When [Fe(NH2O)(H2O)5]²⁺ in aqueous solution (octahedral, sextet, ligand bound by 1 O on N; ligand, in any protonation state: hydroxylamine) is calculated with ωB97M-V/SMD//B3LYP-D4 with 12 explicit outer waters (remark: a ligand is largely a radical, so the oxidation state is only formal), the total intrinsic atomic orbital charge on the outer waters is 0.49 e.
We ran ωB97M-V/SMD//B3LYP-D4 with 12 explicit outer waters on aqueous [TiO(C2H3O2)(H2O)4]⁺ (pentagonal bipyramidal, singlet, ligand bound by 2 carboxyl O; ligand, in any protonation state: acetate) and found that its total intrinsic atomic orbital charge on the outer waters is 0.41 e.
When the aqueous [Ru(CH3N5)2(OH)2(H2O)2]⁺ ion (octahedral, doublet, ligand bound by 2 ring N, protonated at ring N ×2; ligand, in any protonation state: 5-aminotetrazolate) is calculated with ωB97M-V/SMD//B3LYP-D4 with 12 explicit outer waters, the total intrinsic atomic orbital charge on the outer waters is 0.17 e.